Simulation summary

[r²SCAN] Na2Mg3W5N10 in R3m: shear elastic modulus = 149 GPa, Young modulus = 367 GPa
[r²SCAN] Zn14InGa3O20 in Cmc21: theoretical density = 5.85 g cm⁻³, ΔE vs. competing phases = 36 meV per atom, cohesive energy Ec = 4.04 eV per atom